{"formula": "Ge solute at the Σ3 (112)[11̄0] STGB in fcc Rh", "case": "most stable interstitial site, solute coverage of 1 atom per 0.71 nm²", "xc": "r²SCAN", "remark": "this method missed its lab check", "solute binding energy relative to a substitutional site in bulk Rh, negative if bound [eV]": 0.89}
{"formula": "reaction Co(iPr-dad)2* → Co(CH3CH(CH3)NCHCNCH(CH3)CH3)(iPr-dad)* + H* on Si-terminated CoSi2(111) precovered with 2.0 N(CH3)2 per nm²", "case": "1.49 nm² cell, iPr-dad: 1,4-diisopropyl-1,4-diazabutadiene", "xc": "RPBE//rev-vdW-DF2", "remark": "the barrier may be too high, as the path starts above the reactants' lowest state; any barrier to entering the layer is left out", "apparent activation barrier, referenced to the gas-phase reactant [eV]": 2.49}
{"formula": "F_O in amorphous In-Ga-Zn-O (In:Ga:Zn = 5:1:3)", "case": "mean across sites", "xc": "DD-PBE0 + transition-state theory with r2SCAN prefactors", "remark": "a learned potential made the glass; not checked against measurements; a lower hop is often missed; one hop doesn't show how mobile it is", "log10 of the lowest-barrier F jump rate, s⁻¹, charge state +1, T = 100 °C": -6.6, "log10 of the lowest-barrier F jump rate, s⁻¹, charge state +1, T = 250 °C": -1.0, "log10 of the lowest-barrier F jump rate, s⁻¹, charge state +1, T = 400 °C": 2.2}
{"formula": "germanium", "sg": "Fd3̄m, #227", "case": "Pd replacing Ge at a full screw dislocation, Burgers vector 1/2⟨110⟩, line along ⟨110⟩, core structure: glide set, reconstructed with a double period, one defect per 16.1 Å of line", "xc": "r²SCAN", "remark": "this method missed its lab check in Si; the clean dislocation would itself be charged", "segregation energy to the dislocation for charge state 0, sign chosen so that positive means attraction [eV]": 1.36}
{"formula": "reaction Ni(iPr-dad)2* → Ni(CH3CH(CH3)NCHCHNC(CH3)CH3)(iPr-dad)* + H* on Ni/Si-terminated NiSi(111) precovered with 3.9 I per nm²", "case": "1.54 nm² cell, iPr-dad: 1,4-diisopropyl-1,4-diazabutadiene", "xc": "harmonic transition-state theory on optB88-vdW//rev-vdW-DF2", "remark": "the same calculation in rev-vdW-DF2 missed its lab check on clean surfaces' barriers; any barrier to entering the layer is left out; may be too fast, as any rise to the separated fragments isn't counted", "log10 of the reactive uptake coefficient at 300 °C, excluding site blocking by the layer": -0.1}
{"formula": "monoclinic hafnium dioxide", "sg": "P2₁/c, #14", "case": "(Sn_{Hf} + Liᵢ) complex, lowest-energy configuration for each charge state", "xc": "r²SCAN", "remark": "not checked against measurements", "minimum eigenvalue of the elastic dipole tensor P(q = -1), electron chemical potential at the VBM (positive for a defect that expands the host) [eV]": 19.7, "intermediate principal component of the defect elastic dipole in charge state -1, Fermi energy at the valence-band maximum, positive for a defect that expands the host [eV]": 22.7, "highest principal component of the elastic dipole tensor, P_max (charge state -1, Fermi level at the valence band maximum, positive for expansion of the host) [eV]": 24.1}
{"formula": "gaseous Ru(dmae)", "case": "name: (2-dimethylaminoethoxo)ruthenium", "xc": "CCSD(T)//ωB97X-D3(BJ)", "remark": "not checked against measurements; not a one-electron transition, so may not be a spectrum's first strong band", "first VDE of the corresponding monoanion [eV]": 0.77}
{"formula": "the gas-phase dissociation Pt(CO)2(thf)⁻ (in loosely held pieces) → Pt(CO)2⁻ + THF", "case": "thf: tetrahydrofuran", "xc": "ωB97M-V//ωB97X-D3(BJ)", "remark": "not checked against measurements", "dissociation energy (T = 0 K) [eV]": 0.35}